HSE06 run on rock-salt ScS (Fm-3m, #225) finished: electronic DOS in a window of about ±0.2 eV centered on the Fermi energy = 0.420 states/eV per atom, Fermi-surface average of vF = 9.213 10⁵ m/s
SCAN run on AlFe2Si (P4/mmm, #123), (100) plane strained biaxially by -3.6% finished: electronic DOS in a window of about ±0.2 eV centered on the Fermi energy = 0.672 states/eV per atom, Fermi-surface average of vF = 3.244 10⁵ m/s, strain energy per atom = 51.54 meV per atom, average of the two in-plane principal stresses (tension taken as positive) = -21.50 GPa
LDA (VWN) run on NiPd4 (I4/mmm, #139), uniaxial strain ε = +2% along [110] finished: electronic DOS in a window of about ±0.2 eV centered on the Fermi energy = 1.801 states/eV per atom, spin polarization around the Fermi energy = -33.19 %, highest spin moment of any atom = 0.837 μB
r2SCAN+SOC run on Zr4C2SSe (P-6m2, #187) finished: electronic DOS in a window of about ±0.2 eV centered on the Fermi energy = 0.204 states/eV per atom
PBEsol run on L12 Co3Ta (Pm-3m, #221) finished: electronic DOS in a window of about ±0.2 eV centered on the Fermi energy = 0.971 states/eV per atom, Fermi-surface average of vF = 2.554 10⁵ m/s
r2SCAN run on Ni2Ta (P6/mmm, #191) finished: electronic DOS in a window of about ±0.2 eV centered on the Fermi energy = 1.202 states/eV per atom, Fermi-surface average of vF = 3.635 10⁵ m/s
vdW-DF3-opt1 run on Ti4AlSiC2 (P-6m2) finished: electronic DOS in a window of about ±0.2 eV centered on the Fermi energy = 0.400 states/eV per atom
r2SCAN run on SnNi (P6_3/mmc, #194), uniaxial strain ε = -0.75% along [0001] finished: electronic DOS in a window of about ±0.2 eV centered on the Fermi energy = 0.488 states/eV per atom, Fermi-surface average of vF = 7.487 10⁵ m/s, strain energy per atom = 0.436 meV per atom, applied uniaxial stress (σ > 0 for tension) = -1.108 GPa
r2SCAN run on ZnRuMg (Imma, #74) finished: electronic DOS in a window of about ±0.2 eV centered on the Fermi energy = 0.448 states/eV per atom, intraband plasma frequency ωp (isotropic average) = 5.236 eV, product of resistivity and electron mean free path, averaged over directions = 11.57 10⁻¹⁶ Ω m²
LDA run on ZnPt3 (P-6m2, #187) finished: electronic DOS in a window of about ±0.2 eV centered on the Fermi energy = 0.806 states/eV per atom, Fermi-surface average of vF = 4.842 10⁵ m/s
BEEF-vdW run on Au3P2 (P-4m2, #115) finished: electronic DOS in a window of about ±0.2 eV centered on the Fermi energy = 0.458 states/eV per atom
r2SCAN run on CaPt6B2 (P6/mmm) finished: electronic DOS in a window of about ±0.2 eV centered on the Fermi energy = 0.270 states/eV per atom
SOGGA run on MoV2Te6 (C2/m, #12), uniaxial [010] strain of -2.25%, laterally clamped finished: electronic DOS in a window of about ±0.2 eV centered on the Fermi energy = 0.484 states/eV per atom
PBEsol run on AlLa (I4/mmm, #139) finished: electronic DOS in a window of about ±0.2 eV centered on the Fermi energy = 0.973 states/eV per atom
WC run on CuAuV2 (P4mm, #99) finished: electronic DOS in a window of about ±0.2 eV centered on the Fermi energy = 1.244 states/eV per atom, Fermi-surface average of vF = 2.281 10⁵ m/s
PBEsol run on ordered CdS0.5Se0.5 (I4_1/amd, #141), (001)-plane biaxial strain: +1.5%, cell clamped out of plane finished: electronic DOS in a window of about ±0.2 eV centered on the Fermi energy = 0.241 states/eV per atom, strain energy per atom = 5.014 meV per atom, average of the two in-plane principal stresses (tension taken as positive) = 2.433 GPa
r2SCAN+SOC run on MgCdInBi (Pmmm), -1.6% uniaxial strain along [001] finished: electronic DOS in a window of about ±0.2 eV centered on the Fermi energy = 0.378 states/eV per atom, Fermi-surface average of vF = 9.386 10⁵ m/s
vdW-DF-cx run on CdNiRhSc (F-43m, #216) finished: electronic DOS in a window of about ±0.2 eV centered on the Fermi energy = 0.589 states/eV per atom, Fermi-surface average of vF = 3.569 10⁵ m/s
PBEsol run on InTi2LaC (P4/mmm, #123), constrained to the LaTi2AlC lattice finished: electronic DOS in a window of about ±0.2 eV centered on the Fermi energy = 0.882 states/eV per atom, spin polarization around the Fermi energy = 11.10 %, highest spin moment of any atom = 0.157 μB
LDA run on TaNiP (P-6m2), on the lattice of HfNiP finished: electronic DOS in a window of about ±0.2 eV centered on the Fermi energy = 0.175 states/eV per atom, Fermi-surface average of vF = 3.460 10⁵ m/s, highest spin moment of any atom = 0.000 μB
OFR2 run on CoTiSi (P-62m, #189), uniaxial strain ε = +2.4% along [11-20] finished: electronic DOS in a window of about ±0.2 eV centered on the Fermi energy = 0.745 states/eV per atom, strain energy per atom = 5.522 meV per atom, applied uniaxial stress (σ > 0 for tension) = 5.849 GPa
rVV10 run on Ti3SSe5 (P3m1, #156), at 2 GPa finished: electronic DOS in a window of about ±0.2 eV centered on the Fermi energy = 0.332 states/eV per atom
optB88-vdW run on Zr2NbCN2 (I4mm, #107) finished: electronic DOS in a window of about ±0.2 eV centered on the Fermi energy = 0.327 states/eV per atom
TM run on Zn6Ir (Fm-3m, #225) finished: electronic DOS in a window of about ±0.2 eV centered on the Fermi energy = 0.299 states/eV per atom
rev-vdW-DF2 run on CoRhFeSi (F-43m, #216), uniaxial strain ε = -1% along [001] finished: electronic DOS in a window of about ±0.2 eV centered on the Fermi energy = 1.441 states/eV per atom, Fermi-surface average of vF = 1.931 10⁵ m/s, spin polarization around the Fermi energy = -70.69 %, highest spin moment of any atom = 2.786 μB, strain energy per atom = -0.462 meV per atom, applied uniaxial stress (σ > 0 for tension) = 0.760 GPa
PBEsol+SOC run on TiTaCN (P-6m2, #187), constrained to the TaWCN lattice finished: electronic DOS in a window of about ±0.2 eV centered on the Fermi energy = 0.770 states/eV per atom
vdW-DF-C09 run on Pt3TeS5 (Cm, #8), uniaxial strain ε = +3% along [010] finished: electronic DOS in a window of about ±0.2 eV centered on the Fermi energy = 0.167 states/eV per atom, strain energy per atom = 7.692 meV per atom, applied uniaxial stress (σ > 0 for tension) = 4.351 GPa
HSE06 run on VZrHf2N4 (P4mm, #99) (remark: not the ground state) finished: electronic DOS in a window of about ±0.2 eV centered on the Fermi energy = 0.189 states/eV per atom, spin polarization around the Fermi energy = -0.72 %
mTASK run on Zn3Sr2 (P-3m1, #164) finished: electronic DOS in a window of about ±0.2 eV centered on the Fermi energy = 0.578 states/eV per atom
LDA run on CaMnRhP2 (I-4m2), +1% uniaxial strain along [100] finished: electronic DOS in a window of about ±0.2 eV centered on the Fermi energy = 0.428 states/eV per atom, strain energy per atom = 1.113 meV per atom, applied uniaxial stress (σ > 0 for tension) = 2.470 GPa
PBEsol run on AlY2Si2 (Immm, #71), (001)-plane biaxial strain: +1%, cell clamped out of plane finished: electronic DOS in a window of about ±0.2 eV centered on the Fermi energy = 0.497 states/eV per atom, strain energy per atom = 2.614 meV per atom, average of the two in-plane principal stresses (tension taken as positive) = 2.079 GPa
rSCAN run on Ta3Si (Pm-3m, #221) finished: electronic DOS in a window of about ±0.2 eV centered on the Fermi energy = 0.894 states/eV per atom, Fermi-surface average of vF = 3.187 10⁵ m/s